Experimentally, AgNbO3 (phase not stated) has a band gap of 2.9 eV. With M05-2X, we obtain for AgNbO3 (silver metaniobate) (P4mm) a calculated E_gap of 6.16 eV.
Calculations on BaSr3Mg2As4 (Cm) (on the lattice of BaSr3Mg2P4) with DFT-r2SCAN yield a calculated E_gap of 1.42 eV.